r2SCAN+rVV10 gives Zn2V2O7 (space group P-31m) a formation energy of -2.2 eV per atom.
r2SCAN gives full-Heusler Ni2ZrSn a bulk modulus of 162 GPa.
PBE+U gives Ba2NiNbO6 (space group R-3m, No. 166) (remark: the magnetic order is undecided) a largest atomic moment of 1.74 μB, a magnetisation of 0.00 T and a lead of parallel spins over the best other order of 0.0 meV per magnetic atom.
a learned potential, on a structure that the potential relaxed and DFT didn't gives Ni3GeO5 (space group C2/m, No. 12) a volume by a learned potential, on a structure that it relaxed and DFT didn't of 9.88 Å³ per atom, a formation energy by a learned potential, on a structure that it relaxed and DFT didn't of -1.493 eV per atom and an energy above rivals by a learned potential, on a structure that it relaxed and DFT didn't of 65 meV per atom.